We ran DFT-r2SCAN on Ir$_2$TaTiY in I$\bar{4}$m2, tetragonal and found that its interband contribution to ε$_2$ at 3 eV is 12 and its interband contribution to ε$_2$ at 5 eV is 15.